Calculated properties

Within r²SCAN, AlCo2Ta2Sb (I-42d) (at 600 K) is found to have a lattice thermal conductivity along the a axis of 8.6 W m-1 K-1, a phonon thermal conductivity along b of 8.6 W m-1 K-1 and a κL,c of 7.5 W m-1 K-1.